Simulation summary

With PBE+D3(BJ), we obtain for a Bi atom occupying a Se lattice site in trigonal Sn3S5Se [P3m1] (substituted fraction x = 1/4) (remark: doubtful) a substitution energy of 1.31 eV. With r²SCAN, we obtain for trigonal Ba3SrTaNbO9 [P3m1] a mean electron mass of 0.94 electron masses. With SCAN, we obtain for wurtzite SnC [P63mc] a calculated band gap of 0.92 eV. With GGA-PBE, we obtain for the (010) surface plane of monoclinic AlGa5As6 [Cm] (t_film = 18.3 Å) a mean distance to the nearest neighbour of 2.483 Å, a distance between the film's outermost nuclei of 16.78 Å and a shortest distance between two atoms of 2.463 Å. Calculations on triclinic ordered PdTe0.25Se0.75S [P1] with DFT-LDA (remark: doubtful: it includes the strain energy of another functional's geometry) yield an energy of mixing from PdSeS and PdTeS in the Pca21 structure of 9.534 meV/atom. Calculations on the (11-20) surface plane of rhombohedral ordered Ga0.25Al0.75P0.25As0.75 [R3m] (t_film = 8.0 Å) with GGA-PBE yield an electron affinity of 4.17 eV. With GGA-PBE, we obtain for the (11-20) surface plane of trigonal Ga2NP [P3m1] (t_film = 3.6 Å) a mean distance to the nearest neighbour of 1.961 Å, a distance between the film's outermost nuclei of 2.748 Å and a shortest distance between two atoms of 1.844 Å. Calculations on rhombohedral ordered Rb0.5K0.5H [R-3m] with PET-OMAD-S (machine-learned potential) yield a lowest optical phonon at the zone centre (negative if imaginary) of 59.43 cm⁻¹. Calculations on trigonal NiAgIn3 [P3m1] with GGA-PBE yield a lattice constant a of 4.647 Å, a lattice constant c of 5.545 Å, a density of 8.181 g/cm³, a mean distance to the nearest neighbour of 2.743 Å and a shortest distance between two atoms of 2.715 Å. With PET-OMat-S (machine-learned potential), we obtain for monoclinic Pt2Ni3Cu [P2/m] (remark: without LO-TO splitting) a top optical phonon of 261 cm⁻¹. Calculations on cubic ordered Hf0.25Ti0.75N [Pm-3m] with GGA-PBEsol yield a density of states within about 0.4 eV of the Fermi level of 0.409 states/eV per atom. With GGA-PBE, we obtain for the (001) surface plane of FeB-type hafnium monosilicide (t_film = 5.2 Å) a surface energy of 2.28 J/m². Calculations on a sheet of HfSeS with PET-OMAD-S (machine-learned potential) yield an energy of mixing from HfS2 and HfSe2 as such sheets of 0.048 meV/atom. Calculations on an Al atom occupying a Be lattice site (4-fold site) in orthorhombic CaBe2Ge2 [Cmme] (substituted fraction x = 1/12) with revPBE (remark: doubtful: it includes the strain energy of another functional's geometry) yield a substitution energy of 0.00 eV. Calculations on a Zn atom occupying a Bi lattice site in a sheet of bismuth telluride (doped with 7.14% zinc) with PBEsol+D3(BJ) (remark: doubtful) yield a work function of 5.32 eV. Calculations on the (110) surface plane of tetragonal ordered W0.6Mo0.4 [I4/mmm] (t_film = 4.4 Å) with GGA-PBEsol yield a surface energy of 3.26 J/m². With PW91, we obtain for orthorhombic ordered Ba0.5Sr0.5Si6 [Amm2] an energy of formation of -0.12 eV per atom. With HSE, we obtain for a Ge atom occupying a Bi lattice site (site 3 of 4) in monoclinic ordered Bi2Se1.5Te1.5 [Cm] (substituted fraction x = 1/12) (remark: doubtful) a net spin moment of the cell of 0.500 μB and a largest spin moment on one atom of 0.067 μB. With rev-vdW-DF2, we obtain for the (010) surface of GeSiO4 [Cmmm] (12.4 Å film) an ionization potential of 8.04 eV. Calculations on the (110) surface of Pb2OFCl [Cmme] (8.0 Å film) with HSE yield a calculated smallest direct gap of 3.558 eV. As measured, In0.5Al0.5N (alloy, wurtzite, P63mc) has an optical gap of 2.56 eV (film, sputtered on sapphire, degenerate n-type 10^20-10^21 cm-3, Burstein-Moss shifted). Calculations on the (11-20) surface plane of trigonal ordered In0.5Al0.5N [P3m1] (t_film = 5.0 Å) with PBEsol+D3 yield a calculated smallest direct gap of 0.684 eV. With GGA-PBEsol, we obtain for the (110) surface of zinc-blende SiGe [F-43m] (3.9 Å film, hydrogen-capped) a distance between the film's outermost nuclei other than H of 1.923 Å and a shortest distance between two atoms other than H of 2.385 Å. Calculations on a sheet of orthorhombic SiP [Cmc21] (2 layers) with optB88-vdW yield an electron affinity of 4.10 eV. With GGA-PBE, we obtain for the (10-10) surface of Ti2CN [R-3m] (5.2 Å film) a density of states within about 0.2 eV of the Fermi level of 0.641 states/eV per atom.